Formula, Symmetry, Case, Method, Remark, Result
LaY, P6₃/mmc, "(101̄0)-oriented surface, slab thickness = 6.4 Å", DFT-PBE, -, density of states within about 0.2 eV of the Fermi level 1.714 states/eV per atom
AuPt₃, C2/c, "(001)-oriented surface, slab thickness = 6.9 Å", DFT-PBEsol, -, surface energy 1.65 J/m2
Ni₁₂PdPt₂, C2/m, -, DFT-PBEsol, doubtful: it includes the strain energy of another functional's geometry, energy of formation 0.07 eV/atom
HfNTi, Cmmm, "(010)-oriented surface, slab thickness = 7.5 Å", DFT-PBEsol, -, work function 3.15 eV